First-principles data

1. hydroxylated (101) face of α-cristobalite SiO2 with 4.9 OH nm⁻² present as single silanols, band of the Si-O stretch of OH bonded to Si (mixed with the motion of the slab's own bonds; 3 modes per cell) at the reacting site after the step O-H* + SiMe3(NMe2) → O-SiMe3* + HNMe2, supercell cross-section 1.6 nm²: PBEsol (remark: not checked against measurements; the product may have lower forms) IR band intensity per simulation cell (electric field along the surface normal) 37 km/mol
2. clean Si(001)-(2×1) surface, band of the wag of GeH2 bonded to two Ge (one mode per cell) at the reacting site after the step Ge2H6(g) → Ge2H5* + H* (at the two atoms of one dimer (bare Ge and bare Ge)), supercell cross-section 2.4 nm²: PBEsol (remark: not checked against measurements; the product may have lower forms) IR band intensity per simulation cell (electric field along the surface normal) 3.9 km/mol
3. (1-102)-oriented α-Al2O3 with a hydroxylated surface (4.1 terminal and 4.1 bridging OH sites/nm²), band of the bend of OH bonded to three Al (the 3rd highest in wavenumber of 4 such; one mode per cell) at the reacting site after the step O-H* + HfCl4 → O-HfCl3* + HCl, supercell cross-section 1.2 nm²: rev-vdW-DF2 (remark: not checked against measurements; the product may have lower forms) IR band intensity per simulation cell (electric field along the surface normal) 0.6 km/mol
4. amorphous InGaZnO4 surface with 6.9 OH groups per nm², band of the bend of OH bonded to Ga and In (the lower in wavenumber of 2 such; one mode per cell) at the reacting site before the step O-MoO2Cl* + H2O → O-MoO2(OH)* + HCl (earlier: MoO2Cl2 binds at O-H and loses Cl as HCl), supercell cross-section 1.2 nm²: PBEsol (remark: not checked against measurements; one small patch, and a learned potential made the glass) IR band intensity per simulation cell (electric field along the surface normal) 2.9 km/mol
5. clean Mo(110) surface, band of the antisymmetric deformation of CH3 bonded to C (one mode per cell) at the reacting site before the step Et* + H* → C2H6 (earlier: C2H6 dissociates at a bond to H), supercell cross-section 1.1 nm²: r²SCAN+rVV10 (remark: not checked against measurements) IR band intensity per simulation cell (electric field along the surface normal) 0.0 km/mol
6. adsorbate-free (-111) face of monoclinic-phase HfO2, band of the C-H stretch of CH3 bonded to Si (one mode per cell) at the reacting site after the step SiMe2(NMe2)2 → SiMe2(NMe2)* + NMe2*, supercell cross-section 1.3 nm²: PBEsol (remark: not checked against measurements; the product may have lower forms; rough, from few k-points) integrated IR absorption intensity per cell, summed over both in-plane polarisations 25 km/mol
7. bare Ru(0001), band of the W-Cl stretch of Cl bonded to W (one mode per cell) at the reacting site after the step WCl4* → WCl3* + Cl* (earlier: WCl5 dissociates at its bond to Cl), 1.0 nm² cell: PBEsol (remark: not checked against measurements; the product may have lower forms) IR band intensity per simulation cell (electric field along the surface normal) 26 km/mol
8. hydroxylated m-ZrO2(001) with 7.5 bridging OH/nm², band of the O-H stretch of hydrogen-bonded OH bonded to two Zr (2 modes per cell) at the reacting site before the step O-H* + HfCl4 → O-HfCl3* + HCl, supercell cross-section 1.1 nm²: rev-vdW-DF2 (remark: not checked against measurements) IR band intensity per simulation cell (electric field along the surface normal) 7.8 km/mol
9. (001) face of germanium (2×1 structure, rest of the surface covered with H), band of the wag of BH2 bonded to two Ge (one mode per cell) at the reacting site after the step B2H6(g) → BH3* + BH3(g) (at the two atoms of one dimer (bare Ge and bare Ge)), supercell cross-section 2.6 nm²: PBEsol (remark: not checked against measurements; the product may have lower forms; rough, from few k-points) integrated IR absorption intensity per cell, summed over both in-plane polarisations 10 km/mol
10. β-Si3N4(0001) with 6.0 NH2/nm² and 6.0 NH/nm², band of the scissor of NH2 bonded to Hf (mixed with the scissor of NH2 bonded to Si; one mode per cell) at the reacting site before the step N-Hf(NH2)(NMe2)2* + NH3 → N-Hf(NH2)2(NMe2)* + HNMe2 (earlier: Hf(NMe2)4 binds at N-H and loses NMe2 as HNMe2, then NH3 replaces the grafted group's NMe2 with NH2, releasing HNMe2), supercell cross-section 1.5 nm²: rev-vdW-DF2 (remark: not checked against measurements) IR band intensity per simulation cell (electric field along the surface normal) 4.4 km/mol